DFT results

Compound & Space group & Theory & Result \\
\hline
monoclinic rubidium thiobarbiturate & C2/m, No. 12 & r²SCAN & max. polar LO freq. 3222 cm-1 \\
B2S2O9 & C2 & r2SCAN+rVV10 & specific isochoric heat capacity c$_v$ at T = 298 K 0.752 J/(g K) \\